DFT results

ordered Zr0.25Ti0.75 (P63/mmc, #194), (10-12) surface plane; r2SCAN; surface energy: 2.10 J/m^2
chalcopyrite BeGeP2, (100) surface plane; r2SCAN; surface energy: 1.18 J/m^2
ordered CuTe0.5S0.5 (Pca21, #29), (110) surface plane; r2SCAN (remark: perhaps lowered by a distortion); surface energy: 0.32 J/m^2
Y3CuSnSe7 (P63), (10-10) surface; r2SCAN; surface energy: 0.49 J/m^2
AgY3 (Pnma, #62), (021) surface plane; r2SCAN; surface energy: 1.16 J/m^2
InZnAsSe (R3m, #160), (01-18) surface plane; r2SCAN+rVV10; surface energy: 0.60 J/m^2
CsCl-type ZnTb, (110) surface plane; PBEsol; surface energy: 1.14 J/m^2
ordered Mn3Ge0.5Si0.5 (P4/mmm, #123), (100) surface plane; r2SCAN; surface energy: 1.88 J/m^2